{"compound": "orthorhombic ZrTi3N4", "space_group": "Cmmm", "method": "PBEsol", "density [g/cm³]": 6.064, "mean distance to the nearest neighbour [Å]": 2.125, "lattice constant a [Å]": 6.079, "lattice constant b [Å]": 8.605, "lattice constant c [Å]": 3.045, "mean distance from the Zr site to its 6 nearest neighbours [Å]": 2.206}